Calculated properties

According to DFT (PBEsol), Be3 Hg1 Te6 Zn2 (P3m1, No. 156) has a hole mass (harmonic mean over directions) of 0.346 m_e, a shear modulus (Hill average) of 26.71 GPa, a Young's modulus (Hill average) of 68.41 GPa, an elastic constant C11 of 85.55 GPa and an elastic constant C12 of 33.98 GPa.

According to r2SCAN+D3(BJ)-ATM, As2 Ba1 Hf1 O8 (C2/m, No. 12) (remark: doubtful) has a hole mass (harmonic mean over directions) of 3.594 m_e.

According to DFT (PBEsol), Be1 Mg2 Te5 Zn2 (R3m, No. 160) has a hole mass (harmonic mean over directions) of 0.305 m_e, a shear modulus (Hill average) of 17.51 GPa, a Young's modulus (Hill average) of 46.45 GPa, an elastic constant C11 of 71.69 GPa and an elastic constant C12 of 30.28 GPa.

At the SG4 level, F1 Sc1 Se1 (C2/m, No. 12) shows a hole mass (harmonic mean over directions) of 0.704 m_e.

At the DFT (r2SCAN) level, ordered AlAs0.8Sb0.2 (Imm2, No. 44) shows a hole mass (harmonic mean over directions) of 0.343 m_e.

At the r2SCAN+D4 level, B1 Ca3 O3 Sb1 (P6_3/mmc, No. 194) shows a hole mass (harmonic mean over directions) of 0.672 m_e.

According to DFT (r2SCAN), Pb3HgSeTe3 (Amm2) has a hole mass (harmonic mean over directions) of 0.164 m_e.

At the TASK level, Pb2ZnSeTe2 (I-4m2) shows a hole mass (harmonic mean over directions) of 0.613 m_e.

At the r2SCAN+D3(BJ) level, Bi1 I2 O2 Y1 (P4mm, No. 99) shows a hole mass (harmonic mean over directions) of 0.648 m_e.

At the DFT (PBEsol) level, Ag2 S4 Si1 Zn1 (I-42m, No. 121) (remark: doubtful: two programs disagree under PBEsol) shows a hole mass (harmonic mean over directions) of 0.999 m_e.

At the DFT (r2SCAN) level, Ag1 Au1 H6 K2 (I4/mmm, No. 139) shows a hole mass (harmonic mean over directions) of 0.285 m_e, a highest zone-centre vibration of the computed cell of 1865 cm⁻¹ and an energy of mixing from KAuH3 and KAgH3 in the I4/mmm structure of -30.94 meV/atom.

According to vdW-DF-C09, B4N3P (Cm) has a hole mass (harmonic mean over directions) of 0.324 m_e.

According to TASK, NaSbO2 (sodium antimonite) (C2/c, No. 15) has a hole mass (harmonic mean over directions) of 1.194 m_e.

According to GLLB-SC, ordered Cd0.75Mg0.25S0.5Se0.5 (P3m1, No. 156) has a hole mass (harmonic mean over directions) of 0.475 m_e.

At the mBJ level, ordered SrMgSi0.25Ge0.75 (Pm, No. 6) (remark: doubtful: the run may have ended in a false, metastable or unconverged electronic or spin state) shows a hole mass (harmonic mean over directions) of 0.289 m_e.

At the optPBE-vdW level, Al2 Be2 N3 P3 Si2 (P1, No. 1) (remark: doubtful) shows a hole mass (harmonic mean over directions) of 0.681 m_e.

At the hybrid DFT (HSE06) level, Ca1 F6 K1 Sc1 (P-6, No. 174) (remark: doubtful) shows a hole mass (harmonic mean over directions) of 5.941 m_e.

At the DFT (r2SCAN) level, Cd1 K1 Na1 S4 Sn1 (I-4, No. 82) shows a hole mass (harmonic mean over directions) of 0.951 m_e and a highest zone-centre vibration of the computed cell of 356.3 cm⁻¹.

At the optB88-vdW level, Pb1 Ra1 Se2 (R-3m, No. 166) shows a hole mass (harmonic mean over directions) of 0.567 m_e.

At the TASK level, Be1 Cd1 S1 Se1 (Pmm2, No. 25) shows a hole mass (harmonic mean over directions) of 0.469 m_e.

According to LMBJ, Hg2 Mg1 Se2 Te1 (Cm, No. 8) (remark: doubtful) has a hole mass (harmonic mean over directions) of 0.266 m_e.

At the optPBE-vdW level, Se2 Te1 Zn3 (P3m1, No. 156) shows a hole mass (harmonic mean over directions) of 0.183 m_e, a shear modulus (Hill average) of 23.45 GPa, a Young's modulus (Hill average) of 60.70 GPa, an elastic constant C11 of 85.71 GPa and an elastic constant C12 of 33.11 GPa.

According to DFT (r2SCAN), Mg3 S4 Se2 Zn3 (P4mm, No. 99) has a hole mass (harmonic mean over directions) of 0.572 m_e.

At the DFT (r2SCAN) level, Sc3LuO6 (P3m1) shows a hole mass (harmonic mean over directions) of 0.912 m_e.